compound & case & method & remark & pressure coefficient of the transition level's height above the valence band (+2/+1) [meV/GPa] & pressure coefficient of the transition level's depth below the conduction band (+2/+1) [meV/GPa] \\
\hline
rhombohedral perovskite lanthanum aluminate & complex of Si at the Al position and a vacant O site, lowest-energy configuration for each charge state & r2SCAN meta-GGA & rough, as the host's stress is far from linear; the pair may not be bound; not checked against measurements & -10 & 4 \\